crystal & space group & system & functional & electron affinity [eV] \\
\hline
MgGeN2 & P3m1 & (11-20) surface, 9.7 Å film & DFT-PBE & 4.09 \\